Calculations on ordered W0.25Mo0.75Te2 (#187) with HSE06@PBE yield a calculated band gap of 1.1 eV.